Simulation summary

Q: What does DFT-PBEsol give for HfNbSnTi in P4mm?
A: The bulk modulus is 129 GPa.

Q: What does DFT-HSE06 give for AgAu$_2$Cu$_2$Ni$_3$ in R3m?
A: The density of states within about 0.2 eV of the Fermi level is 0.368 states/eV per atom.

Task: estimate the DFT-r2SCAN result for Y6CAs2S3 in C2/m.
Answer: volume 22 Å³ per atom

Task: estimate the r²SCAN+D3(BJ) result for SbSe2 in P-3m1.
Answer: volume 26 Å³ per atom

Q: What does DFT-r2SCAN give for Ta2SnO6 in C2/c?
A: The calculated band gap is 2.4 eV.

Q: What does DFT-PBEsol give for Mg$_4$Sn$_3$ in Immm (at 1.5 GPa)?
A: The density of states within about 0.2 eV of the Fermi level is 0.396 states/eV per atom.

Task: estimate the PET-OMAD-S (machine-learned potential) result for ScNbBi in I4/mmm.
Answer: formation energy -0.4 eV per atom

Task: estimate the DFT-r2SCAN result for MgCdZnHgTe4 in Pmm2 (+2% uniaxial strain along [010]).
Answer: longest distance from Te to its first shell of neighbours 2.841 Å and mean transverse strain -0.655 %

Task: estimate the MACE-MPA-0+D3(BJ) (machine-learned potential) result for K2HgSiSe4 in I-42m (remark: without LO-TO splitting).
Answer: highest zone-center phonon frequency 381 cm⁻¹

Task: estimate the PET-OMat-S (machine-learned potential) result for CoPS in Pmn2$_1$ (remark: without LO-TO splitting).
Answer: highest zone-center phonon frequency 446 cm⁻¹

Q: What does DFT-r2SCAN give for NiTa$_3$W$_2$ in Cm (on the lattice of W2Mo3Ni)?
A: The calculated band gap is 0.0 eV.

Q: What does DFT-r2SCAN give for Ag$_2$GeMgSe$_4$ in C2?
A: The volume is 26 Å³ per atom.